Computed values

| formula | symmetry | functional | result |
|---|---|---|---|
| Ag$_2$Pd$_7$Y$_3$ | R$\bar{3}$m | DFT (r2SCAN) | interband imaginary permittivity ε″ at 3 eV 10; interband imaginary permittivity ε″ at 5 eV 5.7 |
| BaAcSbTe | R3m | r2SCAN+rVV10 | DOS-weighted average of E − E$_{VBM}$ over occupied Sb 5s states -7.66 eV; antimony 5p occupation number per atom 4.3; DOS-weighted average of E − E$_{VBM}$ over occupied Sb 5p states -0.77 eV; tellurium 5s occupation number per atom 1.7; DOS-weighted average of E − E$_{VBM}$ over occupied Te 5s states -10.43 eV; tellurium 5p occupation number per atom 4.9 |
| C$_{20}$H$_{20}$AsF$_6$O$_4$S$_8$ | P$\bar{1}$ | r2SCAN+rVV10 | fluorine 2p occupation number per atom 5.4; F 2p-band center vs. E$_F$ (occupied states) -6.57 eV |
| Zn$_{17}$Lu$_2$ | R$\bar{3}$m | DFT (r2SCAN) | principal EFG component V$_{zz}$ at the Lu site 0.32 ×10²¹ V/m²; EFG asymmetry parameter η at the Lu site 0.00; magnitude of the Lu quadrupole coupling constant 26.6 MHz; highest zero-field quadrupole resonance frequency of the Lu nuclei 5.70 MHz |
| PdRh$_2$Si$_2$ | P4/mbm | DFT (r2SCAN) | ħω_p (intraband, unscreened) 4.60 eV; lowest unscreened intraband plasma energy over electric-field directions 4.07 eV; lowest bulk plasmon energy 21.01 eV; plasmonic quality factor −ε$_1$/ε$_2$ at 633 nm 0.36; α$_s$ (opaque sample) 45 %; light transmittance τ$_v$ of a 10 nm layer 43 % |
| AlMoTi$_2$ | Fm$\bar{3}$m | DFT (r2SCAN) | color coordinate L* 79; CIELAB a* -1; CIE b* 1; C*$_{ab}$ 1 |
| Al$_2$La$_3$Ca | Pmc2$_1$ | DFT (r2SCAN) | atomic volume 31 Å^3/atom |
| Sc$_4$NiCaO$_8$ | R3m | r2SCAN+U shifted to the HSE06 gap | E$_{onset}$ (direct absorption, α = 1/μm) 5.43 eV; theoretical absorption onset energy minus bandgap 0.11 eV; E$_{onset}$ (direct absorption, α = 10/μm) 5.48 eV; α at 589 nm (direct transitions only) 0.00 per μm; η$_{max}$ of an ideal 0.5 μm thick solar cell (direct transitions only) 0.0 % |
| GdCu2O4 | C2/c | DFT (r2SCAN) | average partial charge on gadolinium by Bader partitioning 2.19 e; average partial charge on copper by Bader partitioning 1.19 e; average partial charge on oxygen by Bader partitioning -1.14 e |
| Ni$_4$MgSi$_6$ | I$\bar{4}$2m | DFT (r2SCAN) | atomic volume 14 Å^3/atom |
| Cr$_3$TeI$_6$Br | P3m1 | r2SCAN+U+rVV10 | formation enthalpy -0.6 eV atom⁻¹ |
| RbCuScSe3 | P21/m | r2SCAN+rVV10 | rubidium 4p occupation number per atom 6.0; Rb 4p-band center vs. E$_F$ (occupied states) -10.62 eV; copper 3d occupation number per atom 9.6; Cu 3d-band center vs. E$_F$ (occupied states) -2.41 eV; scandium 3d occupation number per atom 1.7; selenium 4p occupation number per atom 4.8 |
| Na$_4$P$_2$Se$_6$ | C2/m | r2SCAN+rVV10 | m*$_h$,b 0.60 m₀; hole mass 3° off [101] 2.4 m₀; hole mass 3° off [10$\bar{1}$] 5.5 m₀ |
| Sn$_2$Ti$_2$Sc$_2$N | I4/mmm | DFT (r2SCAN) | average partial charge on scandium by Bader partitioning 1.50 e; average partial charge on titanium by Bader partitioning 1.25 e; average partial charge on tin by Bader partitioning -1.77 e; average partial charge on nitrogen by Bader partitioning -1.96 e |
| WBa$_3$N$_3$ | P6$_3$/m | r2SCAN+rVV10 | volume-normalised absorption cross-section of a small spherical particle in water over 400–700 nm 8.2 μm²/μm³; volume-normalised absorption cross-section of a small spherical particle in water over 700–1350 nm 5.9 μm²/μm³ |
| Pd$_3$Rb$_2$S$_4$ | Fmmm | hybrid DFT (HSE06) | theoretical band gap 2.2 eV |
| Cr$_8$MnZn$_3$Se$_{16}$ | R3m | r2SCAN shifted to the HSE06 gap | theoretical absorption onset energy minus bandgap 0.58 eV; E$_{onset}$ (direct absorption, α = 10/μm) 2.14 eV; α at 589 nm (direct transitions only) 9.1 per μm; η$_{max}$ of an ideal 0.5 μm thick solar cell (direct transitions only) 17.4 % |
| Sr$_2$Sb$_2$S$_5$ | P2$_1$/c | r2SCAN+rVV10 | shortest Sb–S bond length 2.42 Å; shortest Sr–S bond length 2.93 Å |
| Hf$_8$C$_3$N$_3$S$_2$ | P$\bar{3}$m1 | DFT (r2SCAN) | reflection dip wavelength λ$_{dip}$ 420 nm; minimum reflectance of the dip 34 % |
| Mn5Fe(PO4)6 | P1 | hybrid DFT (HSE06) | maximum absolute local magnetic moment on Mn (atomic-sphere integration) 4.30 Bohr magnetons; maximum absolute local magnetic moment on Fe (atomic-sphere integration) 4.04 Bohr magnetons |
| Ru3ZnAl4 | P4/mmm | DFT (r2SCAN) | atomic volume 14 Å^3/atom |
| Mn2H2I7 | P1 | r2SCAN+U+rVV10 | charge-current spin polarization P$_j$ 100 % |
| Mn13FeSi2O22 | P-3m1 | r2SCAN+U | average partial charge on manganese by Bader partitioning 1.69 e; average partial charge on iron by Bader partitioning 1.89 e; average partial charge on silicon by Bader partitioning 3.31 e; average partial charge on oxygen by Bader partitioning -1.38 e |
| CaPt4Ge2 | P42/mnm | DFT (r2SCAN) | interband imaginary permittivity ε″ at 0.5 eV 58; interband imaginary permittivity ε″ at 0.75 eV 43; interband imaginary permittivity ε″ at 1 eV 29; interband imaginary permittivity ε″ at 1.25 eV 20; interband imaginary permittivity ε″ at 1.5 eV 24; interband imaginary permittivity ε″ at 2 eV 22 |
| V$_3$AsN | Cmcm | DFT (r2SCAN) | average partial charge on vanadium by Bader partitioning 1.07 e; average partial charge on arsenic by Bader partitioning -1.47 e; average partial charge on nitrogen by Bader partitioning -1.75 e |
| RhK$_2$F$_6$ | P$\bar{3}$m1 | r2SCAN shifted to the HSE06 gap | theoretical absorption onset energy minus bandgap 0.11 eV; E$_{onset}$ (direct absorption, α = 10/μm) 2.48 eV; α at 589 nm (direct transitions only) 0.00 per μm; η$_{max}$ of an ideal 0.5 μm thick solar cell (direct transitions only) 5.8 % |
| CdRbAsCl$_6$ | P312 | r2SCAN+rVV10 | arsenic 4p occupation number per atom 2.2; chlorine 3p occupation number per atom 5.5; DOS-weighted average of E − E$_{VBM}$ over occupied Cl 3p states -1.88 eV |
| cementite-type Cr$_3$C | - | DFT (r2SCAN) | resistivity × MFP, worst axis 20.6 ×10⁻¹⁶ Ω m²; charge-current spin polarization P$_j$ 2 % |
| Li2Ca3Br8 | Cmce | hybrid DFT (HSE06) | theoretical direct gap E$_g$^dir 5.80 eV; theoretical E$_g$^SOC 5.72 eV |
| Mn$_3$CrN | Pmn2$_1$ | DFT (r2SCAN) | average partial charge on chromium by Bader partitioning 0.39 e; average partial charge on manganese by Bader partitioning 0.42 e; average partial charge on nitrogen by Bader partitioning -1.64 e |
| RuCr$_5$V$_6$ | Immm | DFT (r2SCAN) | ħω_p 5.04 eV; root-mean-square Fermi velocity 4.12 ×10⁵ m/s; λ × ρ$_0$ 9.21 ×10⁻¹⁶ Ω m²; ω$_p$,min 4.64 eV; largest principal value of ω$_p$ 5.63 eV; figure of merit ρλ along the optimal transport axis 7.52 ×10⁻¹⁶ Ω m² |
| Ga$_3$PtHf$_4$ | Pmm2 | DFT (r2SCAN) | interband imaginary permittivity ε″ at 0.5 eV 58; interband imaginary permittivity ε″ at 0.75 eV 47; interband imaginary permittivity ε″ at 1 eV 53; interband imaginary permittivity ε″ at 1.25 eV 34; interband imaginary permittivity ε″ at 1.5 eV 22; interband imaginary permittivity ε″ at 2 eV 17 |